First-principles data

With PET-OMAD-S (machine-learned potential), we obtain for In3Ga2As5 (Cm) a V/N of 26 Å^3/atom.

With AM05, we obtain for a neutral Al vacancy (site 2 of 7) in Os4Al13 (P-1, no. 2) (34-atom cell, Os-rich growth conditions) (remark: doubtful: it includes the strain energy of another functional's geometry) a formation energy of 0.6 eV.

Calculations on the (11-20) surface of Ba2Ag2PBi (P-6m2) (4.7 Å film) with r2SCAN+D3(BJ) yield an electron affinity of 2.6 eV.

Calculations on the (11-20) face of AlIn2P2As (P3m1, no. 156) (film 4.2 angstroms in thickness) with DFT-LDA yield an electron affinity of 3.9 eV.

With DFT (PBE), we obtain for a Ga-on-C substitution (site 2 of 4) in SnGe7C4 (Cm, no. 8) (with 12.5% gallium) a density of states within about 0.4 eV of the Fermi energy of 0.120 states/eV per atom.

With DFT (PBE), we obtain for a Bi-on-Ge substitution in β-MoGe2 (1 in every 18 substituted) a substitution energy of 2.1 eV.

Calculations on the (100) face of FeCo (Cmmm, no. 65) (film 4.2 angstroms in thickness) with WC yield a work function of 3.3 eV.

Calculations on PtPdGeSi (Pm, no. 6) with LAK yield a density of states within about 0.4 eV of the Fermi energy of 0.237 states/eV per atom.

Calculations on the (001) face of FeB4 (Pnnm, no. 58) (film 9.0 angstroms in thickness) with DFT (PBE) (remark: doubtful) yield a surface energy γ of 2.5 J m⁻².

Calculations on a sheet of 1T-PtSe2 (P-3m1) (1 layer) with DFT (PBE) yield an electron affinity of 4.3 eV.

When the (111) surface of SrF2 (Fm-3m) is measured, the surface energy is 0.356 J/m² (single crystal, (111) face, cleavage). With rSCAN, we obtain for the (111) face of cubic SrF2 (Fm-3m, no. 225) (film 16.6 angstroms in thickness) (remark: doubtful: it includes the strain energy of another functional's geometry) a surface energy γ of 0.4 J m⁻².

Calculations on a Bi-on-Te substitution (site 3 of 3) in TaMoSTe3 (P3m1, no. 156) (with 8.33% bismuth) with PBE+D3(BJ) yield an a-axis lattice constant of 3.456 angstrom, a length of lattice vector c of 13.31 angstrom, a doped-site bond distance d_avg, averaged over the 3 nearest neighbours of 2.906 angstrom and a relative change in mean atomic volume of -0.383 %.

Experimentally, Cu (Fm-3m) has a mean surface energy of 1.67 J/m². Calculations on the (111) face of Cu (film 4.1 angstroms in thickness) with MEAM (force field) yield a surface energy γ of 1.2 J m⁻².

Calculations on Sn2GeSi5C4 (Pm, no. 6) with DFT (PBE) yield a density of states within about 0.4 eV of the Fermi energy of 0.202 states/eV per atom.

With SevenNet-l3i5 (machine-learned potential), we obtain for Zn substituting for In in AlIn2GaO6 (P-6m2) (1 in 6) a substitution energy of 1.8 eV.

Calculations on the (010) face of CsNC (Amm2, no. 38) (film 11.5 angstroms in thickness) with r2SCAN+D4 yield an electron affinity of 1.1 eV.